DFT results

Task: estimate the hybrid DFT (HSE06) result for ordered In$_{0.5}$Ga$_{0.25}$Al$_{0.25}$P (Cm, No. 8).
Answer: computed smallest direct gap 1.935 eV

Measurements on In2Te3 (F-43m) find a smallest direct gap of 1.14 eV (298 K).
Task: estimate the hybrid DFT (HSE06) result for In$_2$Te$_3$ (I4$_1$md, No. 109).
Answer: computed smallest direct gap 2.039 eV